First-principles data

WSTe in P6_3mc, 2D sheet, 2 layers by rev-vdW-DF2 (remark: doubtful) -> E_vac − E_VBM 3.36 eV